At the rev-vdW-DF2 level, a silicon substitutional on aluminum (site 2 of 3) in La₂PtCu₃Al₄ (space group P4̄m2) (1 of 16 replaced) (remark: doubtful: it includes the strain energy of another functional's geometry) shows a substitutional energy of -0.1 eV. According to DFT-LDA, a germanium substitutional on gallium in YCu₃Ga₂ (space group P6₃/mmc) (1 of 12 replaced) (remark: doubtful: it includes the strain energy of another functional's geometry) has a substitutional energy of -0.2 eV. According to r2SCAN+D3(BJ)+SOC, a scandium substitutional on calcium in orthorhombic CaGeO₃ perovskite (1 of 8 replaced) has a substitutional energy of 0.5 eV. At the HSE06 hybrid DFT level, a strontium substitutional on lead (site 3 of 3) in Pb₃HfZr₂O₉ (space group P3m1) (1 of 9 replaced) shows a substitutional energy of -4.2 eV. At the HSE06 hybrid DFT level, a nitrogen substitutional on oxygen (next to 1 Mg and 3 Sn) in MgSnO₂ (space group Ama2) (1 of 16 replaced) shows a substitutional energy of 4.5 eV. At the r2SCAN+rVV10 level, a cadmium substitutional on silver in Rb₃KAg₂P₂ (space group Pm) (1 of 8 replaced) shows a substitutional energy of 0.8 eV. At the r2SCAN meta-GGA level, In substituting for Zn in ZnTiNb2O8 (space group P2) (1 in 4) shows a substitutional energy of 0.5 eV. According to HSE06+D3(BJ), Te substituting for P in AsP (space group R-3m) (1 in 26) (remark: doubtful: it includes the strain energy of another functional's geometry) has a substitutional energy of 1.5 eV.